First-principles data

At the r²SCAN level, Y3O2(SeO3)2Cl in #62 shows an energy separation ΔE to the next valence band of 0.00 eV.
At the r²SCAN level, ZnGa2Se3S in P1 shows an energy separation ΔE to the next valence band of 0.01 eV.
At the r²SCAN+rVV10 level, PoCl6F2 in #2 shows an energy separation ΔE to the next valence band of 0.26 eV.
At the r²SCAN+rVV10 level, C15H13N5O2 in #7 shows an energy separation ΔE to the next valence band of 0.00 eV.
At the r²SCAN level, Mg2SnSiP4 in #82 shows an energy separation ΔE to the next valence band of 0.02 eV.
According to r²SCAN+rVV10, RbCu2TaSe4 in Ama2 has an energy separation ΔE to the next valence band of 0.00 eV.
According to r²SCAN+rVV10, Rb3TaPoSe3 in #160 has an energy separation ΔE to the next valence band of 0.00 eV.
At the r²SCAN+rVV10 level, AgIO2F2 in #63 shows an energy separation ΔE to the next valence band of 0.00 eV.